Simulation summary

When orthorhombic AlPdSm [Pnma] is calculated with r2SCAN meta-GGA, the Sm 5d PDOS per atom integrated over occupied states is 2.2, the Sm 5d-band center vs. EF (occupied states) is -2.48 eV, the Pd 4d PDOS per atom integrated over occupied states is 9.2, the Pd 4d-band center vs. EF (occupied states) is -3.86 eV, the Al 3p PDOS per atom integrated over occupied states is 2.2 and the Al 3p-band center vs. EF (occupied states) is -2.64 eV.
We ran r2SCAN meta-GGA on LiPaNpO6 [P-31c] and found that its Pa 6d PDOS per atom integrated over occupied states is 1.5, its barycentre of the filled part of the Pa 6d band referenced to the valence band edge Ev is -3.46 eV, its Pa 5f PDOS per atom integrated over occupied states is 1.4, its barycentre of the filled part of the Pa 5f band referenced to the valence band edge Ev is -2.21 eV, its Np 6d PDOS per atom integrated over occupied states is 1.6 and its barycentre of the filled part of the Np 6d band referenced to the valence band edge Ev is -3.66 eV.
When monoclinic UCrBa2S6 [C2/m] is calculated with r2SCAN meta-GGA, the Ba 5p PDOS per atom integrated over occupied states is 6.0, the barycentre of the filled part of the Ba 5p band referenced to the valence band edge Ev is -12.34 eV, the Cr 3d PDOS per atom integrated over occupied states is 4.7, the barycentre of the filled part of the Cr 3d band referenced to the valence band edge Ev is -2.33 eV, the U 6d PDOS per atom integrated over occupied states is 2.9 and the U 5f PDOS per atom integrated over occupied states is 2.9.
We ran r2SCAN meta-GGA on CaIr2Si2 [P4/nmm] and found that its Ir 5d PDOS per atom integrated over occupied states is 8.2, its Ir 5d-band center vs. EF (occupied states) is -3.49 eV, its Si 3p PDOS per atom integrated over occupied states is 2.9 and its Si 3p-band center vs. EF (occupied states) is -4.36 eV.